Compound  Symmetry  Theory  Result
YSb2  Cmce  r2SCAN+rVV10  C11 149 GPa; C12 28.6 GPa; C13 36.3 GPa; C22 162 GPa; C23 35.5 GPa; C33 93.1 GPa
In2Cu2Ni2ZrHf  P-4m2, #115  DFT (r2SCAN)  Re(ε) at 633 nm 1.0; imaginary permittivity ε″ at 633 nm 13
WCo3  I4/mmm  DFT (r2SCAN)  wavelength of the dip in R(λ) 550 nm; reflectance at the local minimum of the reflection spectrum 57 %
HfTa3C4  Pm-3m  DFT (r2SCAN)  small-sphere absorption in water over the 400–700 nm range 26 μm²/μm³; small-sphere absorption in water over the 700–1350 nm range 5.2 μm²/μm³